DFT results

| compound | case | theory | remark | ΔG°(25 °C) [kJ mol⁻¹] |
|---|---|---|---|---|
| aqueous conversion of [Sr(C2O4)(H2O)6] (square antiprismatic, singlet, ligand bound by 2 carboxyl O) to [Sr(C2O4)(H2O)6] (capped octahedral, singlet, ligand bound by 1 carboxyl O) | ligand, in any protonation state: oxalate | PBE0-D3(BJ)/SMD//B3LYP-D4 with no outer waters | not checked against measurements | 5.5 |
| aqueous conversion of [Ru(C3H2O4)(H2O)4] (octahedral, singlet, ligand bound by 2 carboxyl O) to [Ru(C3H2O4)(H2O)5] (octahedral, singlet, ligand bound by 1 carboxyl O) | balanced by liquid water; ligand, in any protonation state: malonate | r2SCAN-D4/SMD//B3LYP-D4 with no outer waters | not checked against measurements | 15.8 |
| aqueous conversion of [Au(C2H5NO2)(OH)(H2O)2]²⁺ (square planar, singlet, ligand bound by 1 amine N, protonated at carboxyl O) to [Au(C2H4NO2)(H2O)2]²⁺ (square planar, singlet, ligand bound by 1 amine N and 1 carboxyl O) | balanced by liquid water; ligand, in any protonation state: glycinate | r2SCAN-D4/SMD//B3LYP-D4 with no outer waters | not checked against measurements | -14.8 |
| aqueous conversion of [RuF3(OH)2(H2O)]⁻ (octahedral, triplet) to [RuF3(OH)2(H2O)]⁻ (octahedral, singlet) | - | PBE0-D3(BJ)/SMD//B3LYP-D4 with no outer waters | not checked against measurements | 66.0 |
| the aqueous conversion of [Co(C6H4O2)2]²⁻ (distorted tetrahedral, quartet, ligand bound by 4 phenolic O) to [Co(C6H4O2)(C6H5O2)(OH)]²⁻ (tetrahedral, quartet, ligand bound by 3 phenolic O, protonated at phenolic O) | balanced by liquid water; ligand, in any protonation state: catecholate | ωB97M-V/SMD//B3LYP-D4 with no outer waters | not checked against measurements | 23.0 |
| aqueous conversion of [Te(C3H2O4)(OH)5]⁻ (octahedral, singlet, ligand bound by 1 carboxyl O) to [TeO(C3H2O4)(OH)3]⁻ (octahedral, singlet, ligand bound by 2 carboxyl O) | balanced by liquid water; ligand, in any protonation state: malonate | r2SCAN-D4/SMD//B3LYP-D4 with no outer waters | not checked against measurements | 9.7 |
| aqueous conversion of [WO3F(OH)]²⁻ (distorted trigonal bipyramidal, singlet) to [WO3F(OH)(H2O)]²⁻ (octahedral, singlet) | mass-balanced with liquid-phase water | ωB97M-V/SMD//B3LYP-D4 with no outer waters | not checked against measurements | 20.1 |
| the aqueous conversion of [Hf(CH4N2O)(OH)4(H2O)] (octahedral, singlet, ligand bound by 1 carbonyl O) to [Hf(CH4N2O)(OH)4] (trigonal bipyramidal, singlet, ligand bound by 1 carbonyl O) | balanced by liquid water; ligand, in any protonation state: urea | PBE0-D3(BJ)/SMD//B3LYP-D4 with no outer waters | not checked against measurements | 4.4 |
| aqueous conversion of [ZrF(OH)2(H2O)4]⁺ (pentagonal bipyramidal, singlet) to [ZrF(OH)2(H2O)3]⁺ (octahedral, singlet) | mass-balanced with liquid-phase water | r2SCAN-D4/SMD//B3LYP-D4 with no outer waters | not checked against measurements | -9.6 |
| aqueous conversion of [Fe(NH3)4(H2O)2]²⁺ (octahedral, quintet) to [Fe(NH3)4(H2O)2]²⁺ (octahedral, singlet) | - | PBE0-D3(BJ)/SMD//B3LYP-D4 with no outer waters | not checked against measurements; a species may have a lower form | 111.7 |
| aqueous conversion of [TaO(C3H7NO2)(OH)3(H2O)] (distorted octahedral, singlet, ligand bound by 1 carboxyl O, protonated at amine N) to [TaO(C3H6NO2)(OH)2(H2O)] (octahedral, singlet, ligand bound by 1 amine N and 1 carboxyl O) | balanced by liquid water; ligand, in any protonation state: L-alaninate | PBE0-D3(BJ)/SMD//B3LYP-D4 with no outer waters | not checked against measurements | -15.5 |
| aqueous conversion of [Sr(C2H3O2)(H2O)8]⁺ (capped square antiprismatic, singlet, ligand bound by 1 carboxyl O) to [Sr(C2H3O2)(H2O)7]⁺ (dodecahedral, singlet, ligand bound by 1 carboxyl O) | balanced by liquid water; ligand, in any protonation state: acetate | PBE0-D3(BJ)/SMD//B3LYP-D4 with no outer waters | not checked against measurements | -8.5 |
| conversion of singlet distorted octahedral [Mg(OH)₂(H₂O)₄] to singlet trigonal bipyramidal [Mg(OH)₂(H₂O)₃] in aqueous solution | mass-balanced with liquid-phase water | ωB97M-V/SMD//B3LYP-D4 with no outer waters | not checked against measurements | -15.1 |
| the aqueous conversion of [Pb(NO3)(OH)(H2O)2] (roughly square pyramidal, singlet, ligand bound by 2 O) to [Pb(NO3)(OH)(H2O)] (seesaw, singlet, ligand bound by 2 O) | balanced by liquid water; ligand, in any protonation state: nitrate | LC-ωPBE-D3(BJ)/SMD//B3LYP-D4 with no outer waters | not checked against measurements | -8.7 |
| aqueous conversion of [Cu(C2H4NO2)(H2O)4]⁺ (octahedral, doublet, ligand bound by 1 amine N and 1 carboxyl O) to [Cu(C2H4NO2)(H2O)3]⁺ (square pyramidal, doublet, ligand bound by 1 amine N and 1 carboxyl O) | balanced by liquid water; ligand, in any protonation state: glycinate | ωB97M-V/SMD//B3LYP-D4 with no outer waters | not checked against measurements | -1.6 |
| aqueous conversion of [TiO(H2O)5]²⁺ (octahedral, singlet) to [Ti(OH)2(H2O)4]²⁺ (octahedral, singlet) | mass-balanced with liquid-phase water | ωB97M-V/SMD//B3LYP-D4 with no outer waters | not checked against measurements | 10.5 |
| aqueous conversion of [Zr(O2)2(H2O)4] (distorted dodecahedral, singlet, ligand bound by 4 O) to [Zr(HO2)(O2)(OH)(H2O)3] (dodecahedral, singlet, ligand bound by 3 O and 1 OH, protonated at coordinated O) | balanced by liquid water; ligand, in any protonation state: peroxide | ωB97M-V/SMD//B3LYP-D4 with no outer waters | not checked against measurements | 1.2 |
| the aqueous conversion of [Sc(OH)4(H2O)2]⁻ (distorted octahedral, singlet) to [Sc(OH)4]⁻ (tetrahedral, singlet) | balanced by liquid water | r2SCAN-D4/SMD//B3LYP-D4 with no outer waters | not checked against measurements | -10.6 |
| aqueous conversion of [Y(C3H2O4)(H2O)5]⁺ (capped trigonal prismatic, singlet, ligand bound by 2 carboxyl O) to [Y(C3H2O4)(H2O)8]⁺ (tricapped trigonal prismatic, singlet, ligand bound by 1 carboxyl O) | balanced by liquid water; ligand, in any protonation state: malonate | ωB97M-V/SMD//B3LYP-D4 with 12 explicit outer waters and a learned potential's vibrations | not checked against measurements; unsure by about 10 kJ/mol | 18.0 |
| aqueous conversion of [VOF(OH)2] (tetrahedral, singlet) to [VO2F(H2O)3] (octahedral, singlet) | mass-balanced with liquid-phase water | PBE0-D3(BJ)/SMD//B3LYP-D4 with no outer waters | not checked against measurements | 39.9 |
| the aqueous conversion of [MoO2(C2H2O4)(C2O4)(OH)]⁻ (distorted octahedral, singlet, ligand bound by 3 carboxyl O, protonated at carboxyl O ×2) to [MoO2(C2HO4)(C2O4)]⁻ (octahedral, singlet, ligand bound by 4 carboxyl O, protonated at carboxyl O) | balanced by liquid water; ligand, in any protonation state: oxalate | PBE0-D3(BJ)/SMD//B3LYP-D4 with no outer waters | not checked against measurements | -17.0 |
| aqueous conversion of [Ni(C3H5NO2S)(H2O)3] (octahedral, triplet, ligand bound by 1 amine N, 1 carboxyl O and 1 thiol S) to [Ni(C3H5NO2S)(H2O)2] (square pyramidal, triplet, ligand bound by 1 amine N, 1 carboxyl O and 1 thiol S) | balanced by liquid water; ligand, in any protonation state: L-cysteinate | PBE0-D3(BJ)/SMD//B3LYP-D4 with no outer waters | not checked against measurements | 14.1 |
| aqueous conversion of [Cu(H2PO4)(H2O)3] (roughly tetrahedral, singlet, ligand bound by 1 phosphoryl O, protonated at phosphoryl O ×2) to [Cu(H2PO4)(H2O)] (linear, singlet, ligand bound by 1 phosphoryl O, protonated at phosphoryl O ×2) | balanced by liquid water; ligand, in any protonation state: phosphate | LC-ωPBE-D3(BJ)/SMD//B3LYP-D4 with no outer waters | not checked against measurements | -20.8 |
| the aqueous conversion of [Co(C2H3N3)(H2O)5]²⁺ (octahedral, quartet, ligand bound by 1 ring N, protonated at ring N) to [Co(C2H3N3)(H2O)4]²⁺ (trigonal bipyramidal, quartet, ligand bound by 1 ring N, protonated at ring N) | balanced by liquid water; ligand, in any protonation state: 1,2,4-triazole | LC-ωPBE-D3(BJ)/SMD//B3LYP-D4 with no outer waters | not checked against measurements | 21.0 |